crystal  space group  functional  D(E<sub>F</sub>) [per eV per atom]
monoclinic Au<sub>4</sub>Ag<sub>2</sub>Cu<sub>3</sub>  C2/m, #12  r2SCAN  0.27
tetragonal In<sub>3</sub>WHf<sub>4</sub>  P4/mmm, #123  r2SCAN  0.72
Sr3Ir4Zn4  I-43m  r2SCAN  0.071
monoclinic RuWSc<sub>2</sub>C<sub>3</sub>  Cm, #8  r2SCAN  0.35
tetragonal RhYSb<sub>2</sub>  P4/nmm, #129  r2SCAN  0.54
MgCu2-type Fe<sub>2</sub>Yb  -  r2SCAN  1.00
monoclinic Al<sub>3</sub>W<sub>2</sub>Y<sub>4</sub>C<sub>3</sub>  C2/c, #15  r2SCAN  0.45
YMgCo  C2/m  r2SCAN  0.59
rhombohedral Ru<sub>3</sub>Y<sub>3</sub>Ce  R3m, #160  r2SCAN  0.52
Ca6In2ON  Fm-3m  r2SCAN  0.61
tetragonal AlMn<sub>4</sub>Ta<sub>3</sub>  P4/mmm, #123  r2SCAN  0.33
cubic CuFeHf<sub>2</sub>  Fm-3m, #225  r2SCAN  0.66
monoclinic CrBiO<sub>4</sub>  P2/c, #13  r2SCAN+U+rVV10  0.058
SrAl2Ge2  I4/mmm  r2SCAN  0.12
Rh₃SmC  Pm3̄m, No. 221  r2SCAN  0.12
rhombohedral Mn<sub>3</sub>CrW<sub>2</sub>  R-3m, #166  r2SCAN  0.82